Relaxed structures from a DFT study of F on C's site at the C core of the basal 90° Shockley partial in SiC (P63mc)

They can include metastable forms and reference structures, such as a clean host or a free molecule. Learned potentials proposed many of the starting structures, and made any amorphous part.

The defect in the dipole's cell (C447FSi448, net moment 1 μB), relaxed in r2SCAN:
896
Lattice="19.5304 -20.1947 -1.4829 17.7455 20.1947 1.5496 0 0 12.3107" pbc="T T T"
C 19.11 -17.971 -0.016
Si 20.903 -17.347 -0.016
C 20.99 -15.454 0.001
C 15.694 -15.423 -0.001
Si 17.465 -14.802 0.004
Si 22.779 -14.828 0.006
C 17.502 -12.907 0.02
C 22.819 -12.924 0.026
Si 15.737 -12.276 0.02
Si 21.043 -12.287 0.026
Si 26.391 -12.314 0.044
C 10.428 -10.413 0.025
C 15.735 -10.394 0.034
C 21.053 -10.392 0.041
C 26.4 -10.399 0.05
Si 13.962 -9.777 0.033
Si 19.272 -9.76 0.041
Si 24.62 -9.746 0.048
C 8.646 -7.947 0.011
C 13.937 -7.894 0.045
Si 10.416 -7.35 0.034
C 31.813 -5.316 0.035
Si 6.908 -4.9 0.011
Si 28.179 -4.563 0.041
C 6.956 -3.029 -0.008
C 33.74 -2.811 0.009
C 28.17 -2.593 0.016
Si 5.277 -2.281 -0.047
Si 31.969 -2.145 -0.002
C 19.249 -7.863 0.055
C 24.615 -7.831 0.06
C 29.972 -7.823 0.052
Si 15.694 -7.256 0.053
Si 21.022 -7.229 0.06
Si 26.399 -7.172 0.062
C 10.403 -5.489 0.051
C 15.637 -5.371 0.071
C 20.965 -5.339 0.076
C 26.383 -5.254 0.073
Si 12.133 -4.807 0.073
Si 17.387 -4.725 0.077
Si 22.736 -4.69 0.083
C 12.059 -2.918 0.109
C 17.264 -2.832 0.094
C 22.614 -2.799 0.105
Si 10.3 -2.377 0.148
Si 15.467 -2.216 0.099
Si 20.789 -2.185 0.099
Si 26.215 -2.063 0.112
C 15.223 -0.331 0.118
C 20.562 -0.303 0.113
Si 18.763 0.323 0.105
C 25.812 -0.221 0.236
Si 13.388 0.28 0.151
Si 24.035 0.364 0.155
C 9.822 -0.546 0.393
C 8.258 -0.579 1.16
C 29.644 -0.189 1.377
Si 4.668 0.298 1.45
Si 18.248 -17.334 1.526
C 23.659 -15.47 1.545
C 18.334 -15.442 1.54
Si 14.834 -14.778 1.54
Si 20.114 -14.813 1.545
C 7.777 -5.507 1.543
C 4.409 -2.891 1.491
C 31.004 -2.757 1.547
Si 7.871 -2.413 1.491
Si 2.686 -2.221 1.484
Si 34.669 -2.184 1.544
Si 29.21 -2.036 1.524
C 2.885 -0.324 1.459
C 34.888 -0.291 1.515
Si 36.684 0.332 1.524
Si 31.418 0.384 1.468
C 4.921 2.182 1.462
C 31.593 2.276 1.519
Si 6.753 2.776 1.47
Si 33.362 2.881 1.531
Si 28.166 3.012 1.537
C 6.82 4.671 1.496
C 12.206 9.779 1.549
Si 10.429 10.443 1.542
C 15.799 12.31 1.535
C 21.093 12.276 1.543
Si 17.581 12.93 1.535
Si 22.861 12.87 1.547
Si 12.241 12.979 1.532
C 22.89 14.746 1.532
C 17.642 14.823 1.517
Si 19.429 15.447 1.515
Si 14.097 15.488 1.513
C 19.554 17.346 1.489
Si 17.807 17.994 1.488
C 14.859 -12.892 1.556
C 20.155 -12.914 1.562
C 25.491 -12.947 1.577
Si 13.091 -12.273 1.557
Si 18.384 -12.283 1.562
Si 23.713 -12.294 1.571
C 13.087 -10.402 1.568
C 18.389 -10.394 1.576
C 23.726 -10.391 1.584
Si 11.312 -9.806 1.566
Si 16.613 -9.764 1.576
Si 21.942 -9.754 1.583
Si 27.291 -9.744 1.593
C 11.298 -7.938 1.572
C 16.585 -7.873 1.59
C 21.927 -7.851 1.597
C 27.295 -7.818 1.598
Si 7.766 -7.365 1.551
Si 13.052 -7.295 1.586
Si 18.35 -7.242 1.596
Si 23.706 -7.207 1.601
Si 29.078 -7.163 1.59
C 13.012 -5.418 1.606
C 18.29 -5.354 1.612
C 23.663 -5.311 1.617
C 29.092 -5.232 1.581
Si 9.538 -4.918 1.6
Si 14.749 -4.75 1.615
Si 20.051 -4.712 1.618
Si 30.924 -4.654 1.572
Si 25.444 -4.639 1.62
C 14.64 -2.856 1.638
C 19.925 -2.82 1.635
C 25.345 -2.745 1.649
Si 18.119 -2.2 1.633
Si 23.483 -2.152 1.647
C 17.904 -0.315 1.642
Si 16.093 0.31 1.649
C 10.504 2.088 1.627
C 15.935 2.203 1.626
C 21.246 2.23 1.627
C 26.43 2.387 1.624
Si 12.306 2.773 1.625
Si 17.701 2.837 1.621
Si 22.989 2.872 1.627
C 12.237 4.673 1.59
C 17.614 4.726 1.599
C 22.921 4.76 1.602
C 28.18 4.868 1.551
Si 8.629 5.287 1.555
Si 14.024 5.334 1.591
Si 19.382 5.363 1.598
Si 24.667 5.425 1.592
Si 29.949 5.447 1.551
C 8.638 7.216 1.55
C 13.992 7.241 1.572
C 19.339 7.257 1.579
C 24.643 7.3 1.578
C 29.955 7.322 1.565
Si 12.205 7.867 1.564
Si 17.56 7.879 1.574
Si 22.871 7.889 1.578
Si 28.18 7.918 1.567
C 17.55 9.77 1.557
C 22.856 9.765 1.565
Si 15.776 10.408 1.551
Si 21.086 10.389 1.559
Si 26.398 10.377 1.569
C 9.546 -3.082 1.653
Si 12.859 -2.256 1.656
C 12.547 -0.376 1.724
C 23.199 -0.279 1.684
Si 21.411 0.337 1.654
Si 10.679 0.191 1.839
Si 26.632 0.53 1.812
Si 7.461 0.212 2.796
C 5.596 -0.364 2.917
Si 28.819 0.541 2.885
C 6.994 -2.991 3.023
Si 5.315 -2.262 3.009
C 32.252 -0.261 3.018
Si 2.047 0.322 3.002
C 7.679 2.105 2.978
C 2.238 2.212 3.008
Si 4.045 2.833 3.008
Si 5.929 5.336 3.042
C 16.897 17.362 3.033
C 19.11 -17.97 3.067
Si 20.903 -17.345 3.07
C 20.989 -15.452 3.083
C 15.694 -15.423 3.076
Si 17.464 -14.802 3.082
Si 22.779 -14.827 3.09
C 17.502 -12.907 3.097
C 22.819 -12.923 3.107
Si 15.737 -12.276 3.098
Si 21.043 -12.286 3.105
Si 26.391 -12.313 3.125
C 10.43 -10.415 3.103
C 15.736 -10.395 3.111
C 21.053 -10.392 3.118
C 26.399 -10.398 3.129
Si 13.962 -9.779 3.111
Si 19.272 -9.76 3.118
Si 24.619 -9.746 3.126
C 8.648 -7.956 3.091
C 13.938 -7.898 3.123
C 19.248 -7.863 3.133
C 24.615 -7.831 3.138
C 29.972 -7.822 3.13
Si 10.419 -7.36 3.115
Si 15.695 -7.258 3.131
Si 21.021 -7.229 3.138
Si 26.399 -7.171 3.14
C 10.409 -5.507 3.133
C 15.64 -5.373 3.149
C 31.813 -5.315 3.113
Si 6.925 -4.867 3.065
Si 28.179 -4.563 3.119
C 33.741 -2.811 3.089
C 28.17 -2.593 3.093
Si 31.969 -2.145 3.076
Si 34.041 0.348 3.052
C 34.213 2.24 3.069
C 29.011 2.398 3.059
Si 9.548 2.697 3.127
Si 30.767 2.939 3.063
C 9.529 4.627 3.109
C 14.937 4.712 3.135
C 20.276 4.737 3.14
C 25.546 4.829 3.132
C 30.816 4.818 3.085
Si 11.324 5.301 3.121
Si 16.713 5.354 3.134
Si 22.033 5.378 3.137
Si 27.302 5.461 3.098
C 11.312 7.222 3.104
C 16.672 7.253 3.115
C 21.996 7.266 3.12
C 27.296 7.326 3.105
Si 9.533 7.87 3.09
Si 14.887 7.875 3.109
Si 20.221 7.879 3.116
Si 25.521 7.907 3.114
C 9.537 9.79 3.081
C 14.882 9.773 3.092
C 20.206 9.764 3.101
C 25.511 9.772 3.108
Si 13.105 10.42 3.086
Si 18.437 10.4 3.094
Si 23.737 10.378 3.103
C 13.126 12.33 3.073
C 18.453 12.296 3.077
C 23.737 12.253 3.089
Si 14.918 12.946 3.071
Si 20.227 12.91 3.078
C 14.975 14.841 3.056
C 20.278 14.8 3.061
Si 22.052 15.405 3.067
Si 16.774 15.465 3.054
C 20.964 -5.339 3.154
C 26.383 -5.254 3.151
Si 12.138 -4.819 3.151
Si 17.39 -4.727 3.154
Si 22.736 -4.69 3.16
C 12.079 -2.932 3.188
C 17.271 -2.834 3.171
C 22.613 -2.799 3.182
Si 10.32 -2.406 3.218
Si 15.479 -2.217 3.177
Si 20.789 -2.186 3.176
Si 26.215 -2.063 3.19
C 15.245 -0.332 3.197
C 20.562 -0.303 3.188
Si 13.422 0.28 3.233
Si 18.764 0.322 3.179
Si 24.035 0.364 3.232
C 13.245 2.173 3.17
C 18.603 2.215 3.162
C 23.863 2.258 3.171
Si 15.023 2.82 3.161
Si 20.358 2.849 3.161
Si 25.572 2.96 3.161
C 25.812 -0.221 3.314
C 9.893 -0.572 3.49
C 8.316 -0.566 4.17
Si 7.89 -2.395 4.53
C 2.931 -0.32 4.521
C 29.643 -0.189 4.454
Si 4.75 0.294 4.486
Si 31.417 0.385 4.546
C 4.941 2.183 4.531
Si 6.776 2.779 4.529
Si 18.246 -17.332 4.605
C 23.667 -15.478 4.625
C 18.333 -15.44 4.619
Si 14.834 -14.778 4.618
Si 20.112 -14.812 4.623
C 14.859 -12.892 4.634
C 20.154 -12.913 4.64
Si 13.092 -12.274 4.635
Si 18.384 -12.283 4.64
C 13.088 -10.404 4.647
Si 11.314 -9.809 4.645
Si 7.765 -7.359 4.623
C 7.778 -5.499 4.61
Si 30.924 -4.654 4.65
C 4.429 -2.881 4.553
C 31.003 -2.757 4.625
Si 2.705 -2.217 4.555
Si 34.668 -2.184 4.625
Si 29.21 -2.036 4.601
C 34.888 -0.291 4.598
Si 36.684 0.333 4.611
C 31.593 2.276 4.597
Si 33.361 2.881 4.609
Si 28.166 3.012 4.614
C 6.825 4.679 4.575
C 28.18 4.868 4.629
Si 8.632 5.295 4.632
Si 29.949 5.447 4.628
C 8.639 7.222 4.628
C 13.994 7.243 4.65
C 29.956 7.321 4.643
Si 12.207 7.871 4.641
Si 28.181 7.917 4.645
C 12.207 9.781 4.626
C 17.55 9.771 4.635
C 22.855 9.763 4.644
Si 10.43 10.444 4.62
Si 15.776 10.409 4.629
Si 21.087 10.39 4.637
Si 26.398 10.373 4.648
C 15.798 12.31 4.613
C 21.096 12.279 4.62
Si 17.58 12.929 4.613
Si 22.867 12.876 4.624
Si 12.241 12.98 4.609
C 17.64 14.822 4.597
C 22.901 14.755 4.606
Si 19.424 15.446 4.597
Si 14.097 15.488 4.592
C 19.544 17.344 4.576
Si 17.801 17.994 4.573
C 17.998 19.89 4.554
C 25.494 -12.952 4.659
Si 23.716 -12.296 4.651
C 18.389 -10.393 4.654
C 23.727 -10.392 4.662
Si 16.613 -9.764 4.654
Si 21.943 -9.754 4.661
Si 27.292 -9.743 4.671
C 11.301 -7.944 4.653
C 16.585 -7.874 4.669
C 21.927 -7.852 4.675
C 27.296 -7.817 4.676
Si 13.054 -7.3 4.665
Si 18.35 -7.242 4.674
Si 23.706 -7.207 4.679
Si 29.078 -7.163 4.668
C 13.018 -5.425 4.684
C 18.291 -5.355 4.691
C 23.662 -5.31 4.695
C 29.092 -5.231 4.659
Si 9.541 -4.922 4.673
Si 14.753 -4.753 4.692
Si 20.052 -4.713 4.696
Si 25.444 -4.639 4.698
C 9.557 -3.09 4.725
C 14.653 -2.859 4.716
C 19.928 -2.821 4.713
C 25.345 -2.745 4.727
Si 12.876 -2.26 4.731
Si 18.124 -2.201 4.712
Si 23.482 -2.152 4.725
C 17.915 -0.316 4.719
Si 16.111 0.31 4.725
Si 21.409 0.336 4.731
C 10.519 2.086 4.697
C 15.94 2.204 4.702
C 21.244 2.229 4.705
C 26.429 2.388 4.701
Si 12.314 2.776 4.698
Si 17.705 2.838 4.697
Si 22.988 2.872 4.705
C 12.242 4.677 4.667
C 17.616 4.727 4.676
C 22.921 4.76 4.679
Si 14.027 5.337 4.668
Si 19.383 5.364 4.675
Si 24.667 5.424 4.67
C 19.34 7.257 4.657
C 24.643 7.299 4.656
Si 17.561 7.879 4.652
Si 22.87 7.888 4.656
C 12.587 -0.375 4.8
C 23.197 -0.279 4.761
Si 10.727 0.184 4.916
Si 26.631 0.53 4.89
Si 7.499 0.218 5.788
C 5.642 -0.363 5.979
Si 28.818 0.541 5.963
C 7.701 2.106 6.041
C 19.111 -17.969 6.141
Si 20.906 -17.346 6.141
Si 6.93 -4.859 6.13
C 7.006 -2.982 6.081
Si 5.331 -2.255 6.072
C 32.25 -0.261 6.096
Si 2.092 0.319 6.077
Si 34.038 0.349 6.131
C 2.255 2.21 6.087
C 34.211 2.241 6.147
C 29.011 2.398 6.136
Si 4.068 2.82 6.084
Si 30.766 2.939 6.141
Si 5.938 5.325 6.123
Si 14.918 12.947 6.149
C 14.975 14.841 6.134
C 20.285 14.804 6.138
Si 22.062 15.415 6.137
Si 16.774 15.465 6.133
C 16.896 17.362 6.116
C 20.99 -15.453 6.159
C 15.693 -15.423 6.155
Si 17.463 -14.801 6.159
Si 22.781 -14.83 6.164
C 17.501 -12.907 6.175
C 22.819 -12.925 6.184
Si 15.736 -12.276 6.176
Si 21.043 -12.287 6.182
Si 26.393 -12.313 6.202
C 10.429 -10.414 6.182
C 15.736 -10.394 6.19
C 21.053 -10.392 6.196
C 26.4 -10.398 6.207
Si 13.962 -9.778 6.19
Si 19.272 -9.76 6.196
Si 24.62 -9.746 6.204
C 8.647 -7.951 6.167
C 13.938 -7.897 6.204
C 19.248 -7.863 6.211
C 24.615 -7.831 6.216
C 29.972 -7.822 6.208
Si 10.42 -7.359 6.192
Si 15.695 -7.258 6.21
Si 21.022 -7.23 6.216
Si 26.399 -7.171 6.218
C 10.412 -5.507 6.21
C 15.641 -5.374 6.229
C 20.964 -5.339 6.232
C 26.383 -5.253 6.229
C 31.813 -5.315 6.191
Si 12.144 -4.822 6.226
Si 17.391 -4.727 6.233
Si 22.736 -4.69 6.238
Si 28.179 -4.563 6.196
C 33.739 -2.811 6.167
C 28.17 -2.593 6.171
Si 31.968 -2.144 6.154
C 13.26 2.178 6.243
C 18.602 2.215 6.241
C 23.862 2.259 6.248
Si 9.566 2.706 6.19
Si 15.031 2.825 6.236
Si 20.357 2.849 6.24
Si 25.572 2.96 6.238
C 9.537 4.633 6.182
C 14.942 4.716 6.212
C 20.275 4.737 6.218
C 25.546 4.829 6.21
C 30.815 4.818 6.163
Si 11.33 5.307 6.197
Si 16.716 5.356 6.211
Si 22.033 5.378 6.215
Si 27.303 5.46 6.176
C 11.315 7.227 6.181
C 16.674 7.254 6.193
C 21.996 7.266 6.198
C 27.296 7.326 6.183
Si 9.535 7.873 6.167
Si 14.889 7.878 6.186
Si 20.221 7.88 6.194
Si 25.521 7.906 6.192
C 9.538 9.792 6.159
C 14.883 9.775 6.17
C 20.207 9.765 6.178
C 25.511 9.771 6.187
Si 13.106 10.422 6.163
Si 18.437 10.402 6.172
Si 23.738 10.379 6.18
C 13.126 12.331 6.151
C 18.455 12.298 6.155
C 23.738 12.255 6.166
Si 20.23 12.913 6.155
C 12.096 -2.94 6.26
C 17.274 -2.835 6.251
C 22.613 -2.799 6.26
Si 10.345 -2.414 6.274
Si 15.485 -2.218 6.257
Si 20.789 -2.186 6.255
Si 26.215 -2.063 6.268
C 15.269 -0.332 6.272
C 20.562 -0.304 6.268
Si 13.462 0.286 6.299
Si 18.764 0.322 6.26
Si 24.034 0.364 6.31
C 25.811 -0.221 6.392
C 9.95 -0.58 6.529
C 8.414 -0.565 7.124
C 29.641 -0.189 7.532
C 4.451 -2.878 7.63
Si 7.906 -2.381 7.572
Si 2.724 -2.215 7.632
C 2.978 -0.322 7.607
Si 4.839 0.28 7.581
Si 31.416 0.385 7.624
C 4.972 2.171 7.614
Si 6.81 2.738 7.607
Si 17.813 17.995 7.65
C 18.024 19.891 7.63
Si 18.247 -17.332 7.68
C 23.667 -15.48 7.698
C 18.333 -15.44 7.695
Si 14.833 -14.777 7.696
Si 20.112 -14.812 7.699
C 25.495 -12.956 7.734
C 14.858 -12.892 7.712
C 20.154 -12.914 7.717
Si 13.091 -12.273 7.713
Si 18.384 -12.283 7.717
Si 23.716 -12.298 7.726
C 13.087 -10.402 7.725
C 18.389 -10.393 7.732
C 23.728 -10.393 7.739
Si 11.312 -9.806 7.724
Si 16.613 -9.764 7.732
Si 21.943 -9.755 7.738
Si 27.292 -9.743 7.748
C 11.299 -7.939 7.734
C 16.586 -7.873 7.747
Si 7.765 -7.354 7.698
Si 13.052 -7.294 7.746
Si 29.078 -7.163 7.746
C 7.779 -5.491 7.683
C 29.092 -5.231 7.737
Si 9.543 -4.914 7.744
Si 30.923 -4.654 7.728
C 31.003 -2.757 7.703
Si 34.671 -2.183 7.7
Si 29.209 -2.036 7.679
C 34.891 -0.291 7.671
Si 36.689 0.333 7.681
C 31.592 2.277 7.675
Si 33.36 2.882 7.687
Si 28.166 3.012 7.692
C 6.842 4.654 7.661
C 12.251 4.687 7.743
C 28.18 4.868 7.707
Si 8.64 5.294 7.707
Si 14.033 5.342 7.745
Si 24.667 5.425 7.748
Si 29.949 5.447 7.706
C 8.641 7.221 7.705
C 13.997 7.247 7.727
C 19.34 7.258 7.735
C 24.643 7.299 7.734
C 29.955 7.321 7.721
Si 12.21 7.874 7.718
Si 17.561 7.88 7.73
Si 22.871 7.889 7.734
Si 28.181 7.918 7.723
C 12.208 9.783 7.704
C 17.551 9.771 7.714
C 22.856 9.765 7.721
Si 10.43 10.445 7.698
Si 15.777 10.409 7.707
Si 21.088 10.392 7.714
Si 26.398 10.376 7.725
C 15.8 12.311 7.691
C 21.099 12.281 7.697
Si 17.583 12.931 7.69
Si 22.869 12.881 7.699
Si 12.241 12.98 7.687
C 17.645 14.824 7.674
C 22.907 14.76 7.68
Si 19.432 15.45 7.673
Si 14.097 15.488 7.67
C 19.56 17.348 7.652
C 21.927 -7.852 7.752
C 27.296 -7.817 7.754
Si 18.351 -7.242 7.752
Si 23.706 -7.207 7.757
C 13.013 -5.416 7.768
C 18.291 -5.355 7.77
C 23.663 -5.311 7.772
Si 14.751 -4.751 7.772
Si 20.052 -4.713 7.774
Si 25.444 -4.639 7.776
C 9.556 -3.085 7.78
C 14.649 -2.858 7.797
C 19.927 -2.821 7.792
C 25.345 -2.745 7.804
Si 12.874 -2.257 7.806
Si 18.123 -2.201 7.792
Si 23.482 -2.152 7.803
C 17.912 -0.315 7.803
C 23.197 -0.279 7.839
Si 16.106 0.311 7.812
Si 21.409 0.336 7.81
C 10.547 2.108 7.758
C 15.937 2.204 7.784
C 21.244 2.23 7.783
C 26.429 2.388 7.779
Si 12.33 2.791 7.768
Si 17.703 2.838 7.777
Si 22.988 2.872 7.783
C 17.616 4.728 7.755
C 22.921 4.76 7.757
Si 19.383 5.364 7.753
C 12.633 -0.37 7.852
Si 10.823 0.211 7.927
Si 26.631 0.53 7.968
Si 8.004 0.195 8.81
Si 28.818 0.541 9.041
C 5.744 -0.384 9.093
Si 2.086 0.318 9.136
C 7.792 2.07 9.142
Si 4.067 2.819 9.148
C 19.111 -17.971 9.216
Si 20.905 -17.347 9.213
C 20.99 -15.454 9.234
C 15.693 -15.423 9.232
Si 17.464 -14.801 9.237
Si 22.78 -14.83 9.237
C 8.645 -7.945 9.245
Si 6.936 -4.862 9.203
C 7.037 -2.95 9.17
C 33.74 -2.811 9.243
C 28.17 -2.593 9.249
Si 5.342 -2.243 9.157
Si 31.969 -2.144 9.231
C 32.251 -0.261 9.173
Si 34.04 0.349 9.205
C 2.254 2.209 9.156
C 34.212 2.241 9.223
C 29.01 2.398 9.214
Si 30.766 2.94 9.219
C 30.815 4.818 9.241
Si 5.941 5.32 9.193
Si 9.535 7.87 9.245
C 9.538 9.79 9.237
C 14.883 9.775 9.249
Si 13.106 10.421 9.242
Si 18.438 10.402 9.25
C 13.126 12.331 9.229
C 18.458 12.299 9.232
C 23.739 12.259 9.242
Si 14.918 12.947 9.227
Si 20.233 12.915 9.232
C 14.976 14.841 9.211
C 20.291 14.806 9.215
Si 22.069 15.42 9.21
Si 16.776 15.465 9.209
C 16.899 17.362 9.189
C 17.501 -12.907 9.253
C 22.818 -12.926 9.259
Si 15.736 -12.276 9.253
Si 21.043 -12.287 9.259
Si 26.393 -12.315 9.277
C 10.428 -10.412 9.26
C 15.735 -10.394 9.267
C 21.053 -10.393 9.274
C 26.401 -10.399 9.283
Si 13.962 -9.777 9.267
Si 19.273 -9.76 9.274
Si 24.62 -9.746 9.281
C 13.938 -7.895 9.282
C 19.249 -7.863 9.289
C 24.616 -7.831 9.293
C 29.972 -7.822 9.286
Si 10.418 -7.35 9.271
Si 15.695 -7.257 9.289
Si 21.022 -7.23 9.293
Si 26.399 -7.171 9.295
C 10.402 -5.491 9.29
C 15.639 -5.372 9.308
C 20.965 -5.339 9.31
C 26.383 -5.254 9.306
C 31.813 -5.315 9.269
Si 12.126 -4.796 9.301
Si 17.389 -4.726 9.312
Si 22.736 -4.69 9.316
Si 28.179 -4.563 9.274
C 12.04 -2.9 9.333
C 17.269 -2.833 9.33
C 22.614 -2.799 9.338
Si 10.269 -2.323 9.316
Si 15.476 -2.216 9.338
Si 20.789 -2.185 9.333
Si 26.215 -2.063 9.345
C 20.562 -0.303 9.347
Si 18.764 0.323 9.34
C 13.246 2.177 9.329
C 18.602 2.216 9.32
C 23.862 2.259 9.326
Si 9.605 2.737 9.269
Si 15.024 2.823 9.319
Si 20.357 2.85 9.318
Si 25.572 2.961 9.316
C 9.551 4.647 9.258
C 14.938 4.714 9.291
C 20.275 4.738 9.296
C 25.546 4.829 9.288
Si 11.339 5.315 9.274
Si 16.714 5.355 9.29
Si 22.033 5.378 9.293
Si 27.302 5.461 9.254
C 11.318 7.23 9.258
C 16.673 7.254 9.271
C 21.996 7.267 9.276
C 27.296 7.327 9.261
Si 14.888 7.877 9.265
Si 20.221 7.881 9.272
Si 25.521 7.908 9.27
C 20.208 9.767 9.256
C 25.511 9.774 9.265
Si 23.738 10.382 9.258
C 9.862 -0.447 9.418
C 15.247 -0.33 9.362
Si 13.426 0.285 9.393
Si 24.034 0.364 9.388
C 25.811 -0.221 9.469
C 29.643 -0.189 10.61
Si 4.776 0.281 10.613
C 4.44 -2.882 10.706
Si 2.709 -2.219 10.702
C 2.944 -0.325 10.665
C 34.89 -0.291 10.747
Si 31.417 0.385 10.701
C 4.956 2.168 10.677
Si 6.795 2.732 10.664
C 6.838 4.646 10.725
Si 19.432 15.448 10.747
Si 14.097 15.488 10.747
C 19.56 17.345 10.722
Si 17.813 17.995 10.721
C 18.021 19.89 10.698
Si 18.247 -17.334 10.757
C 23.664 -15.479 10.772
C 18.333 -15.441 10.773
Si 14.834 -14.777 10.774
Si 20.113 -14.813 10.776
C 25.493 -12.955 10.807
C 14.858 -12.892 10.789
C 20.154 -12.914 10.794
Si 13.091 -12.273 10.79
Si 18.384 -12.283 10.795
Si 23.715 -12.297 10.802
C 13.086 -10.402 10.802
C 18.389 -10.394 10.809
C 23.727 -10.393 10.816
Si 11.312 -9.805 10.8
Si 16.613 -9.764 10.809
Si 21.943 -9.755 10.816
Si 27.292 -9.744 10.825
C 11.298 -7.937 10.808
C 16.586 -7.873 10.824
C 21.927 -7.852 10.83
C 27.296 -7.818 10.831
Si 7.767 -7.35 10.779
Si 13.05 -7.29 10.819
Si 18.351 -7.242 10.83
Si 23.707 -7.207 10.834
Si 29.078 -7.163 10.824
C 7.777 -5.474 10.772
C 13.006 -5.409 10.838
C 18.29 -5.354 10.847
C 29.092 -5.232 10.814
Si 9.548 -4.896 10.825
Si 14.744 -4.746 10.847
Si 30.924 -4.654 10.805
C 31.003 -2.757 10.78
Si 7.809 -2.608 10.777
Si 34.67 -2.184 10.776
Si 29.21 -2.036 10.757
Si 36.687 0.332 10.753
C 31.592 2.277 10.752
Si 33.361 2.881 10.763
Si 28.166 3.013 10.77
C 12.241 4.678 10.823
C 17.615 4.727 10.833
C 22.921 4.76 10.835
C 28.18 4.868 10.784
Si 8.637 5.286 10.783
Si 14.027 5.337 10.825
Si 19.382 5.364 10.831
Si 24.667 5.425 10.826
Si 29.948 5.448 10.784
C 8.64 7.216 10.783
C 13.994 7.243 10.806
C 19.339 7.257 10.813
C 24.643 7.3 10.812
C 29.955 7.322 10.799
Si 12.208 7.871 10.798
Si 17.56 7.879 10.808
Si 22.871 7.89 10.812
Si 28.18 7.919 10.801
C 12.207 9.781 10.783
C 17.55 9.771 10.791
C 22.857 9.767 10.799
Si 10.43 10.444 10.776
Si 15.777 10.409 10.785
Si 21.089 10.394 10.792
Si 26.397 10.379 10.803
C 15.8 12.31 10.768
C 21.101 12.284 10.775
Si 17.582 12.931 10.767
Si 22.871 12.883 10.776
Si 12.241 12.979 10.765
C 17.645 14.823 10.751
C 22.912 14.769 10.758
C 23.663 -5.311 10.85
Si 20.051 -4.712 10.852
Si 25.444 -4.639 10.854
C 9.538 -3.015 10.872
C 14.628 -2.852 10.869
C 19.926 -2.82 10.87
C 25.345 -2.745 10.882
Si 12.84 -2.25 10.881
Si 18.12 -2.2 10.87
Si 23.482 -2.152 10.88
F 7.753 -0.79 10.92
C 12.509 -0.373 10.94
C 17.907 -0.315 10.881
C 23.198 -0.279 10.917
Si 16.099 0.311 10.891
Si 21.41 0.337 10.888
C 10.509 2.109 10.854
C 15.935 2.204 10.862
C 21.245 2.23 10.861
C 26.43 2.388 10.857
Si 12.312 2.778 10.859
Si 17.702 2.838 10.856
Si 22.989 2.872 10.861
Si 10.611 0.209 10.991
Si 26.632 0.53 11.045
Si 28.819 0.541 12.119
C 5.49 -0.371 12.218
C 32.252 -0.261 12.25
Si 2.069 0.317 12.214
C 7.656 2.056 12.214
C 2.248 2.207 12.231
Si 4.057 2.822 12.224
Si 7.219 0.234 12.29
Si 34.041 0.349 12.282
C 34.212 2.24 12.301
C 29.011 2.398 12.292
Si 30.766 2.939 12.296
C 9.522 4.613 12.342
C 30.815 4.818 12.319
Si 5.935 5.323 12.264
Si 27.302 5.461 12.331
C 11.31 7.219 12.337
C 16.672 7.252 12.349
C 27.295 7.327 12.338
Si 9.532 7.868 12.323
Si 14.887 7.875 12.343
Si 20.221 7.88 12.349
Si 25.521 7.908 12.347
C 9.537 9.789 12.314
C 14.882 9.774 12.326
C 20.207 9.766 12.332
C 25.511 9.775 12.342
Si 13.105 10.421 12.32
Si 18.437 10.401 12.327
Si 23.739 10.382 12.335
C 13.126 12.33 12.306
C 18.456 12.298 12.31
C 23.74 12.263 12.321
Si 14.918 12.946 12.304
Si 20.23 12.913 12.31
C 14.976 14.841 12.288
C 20.288 14.804 12.292
Si 22.064 15.412 12.291
Si 16.776 15.465 12.285
C 16.899 17.362 12.264
C 13.239 2.173 12.406
C 18.602 2.216 12.397
C 23.863 2.259 12.404
Si 9.55 2.681 12.363
Si 15.019 2.819 12.396
Si 20.358 2.85 12.395
Si 25.572 2.961 12.394
C 14.935 4.711 12.369
C 20.275 4.738 12.374
C 25.546 4.829 12.365
Si 11.323 5.296 12.354
Si 16.712 5.354 12.367
Si 22.033 5.378 12.37
C 21.996 7.267 12.353
C 18.011 19.889 13.774
